| Formula | Case | Functional | Remark | Zr 3d5/2 chemical shift referenced to the substrate's own Zr 3d5/2 line [eV] | Initial-state part of BE(Zr 3d5/2) − BE(substrate Zr 3d5/2) [eV] | Zr 3d5/2 core-level shift from the substrate line (final-state part only) [eV] |
|---|---|---|---|---|---|---|
| hydroxylated (-111) face of monoclinic-phase ZrO2 bearing 4.5 bridging OH groups per square nanometer | surface Zr atom (bonded to 6 O, and to N of the adsorbate; 1.5 Å below the adsorbate-free surface's top heavy atom; one of 2 alike) beside the adsorbed product of the step O-H* + Hf(NEtMe)4 → O-Hf(NEtMe)3* + HNEtMe, coverage 0.75 per nm² | r2SCAN ΔSCF on r2SCAN+rVV10 geometries | its lab check passed, but had no case like this; the product may have lower forms; less sure for a transition metal in a compound | -0.04 | -0.01 | -0.03 |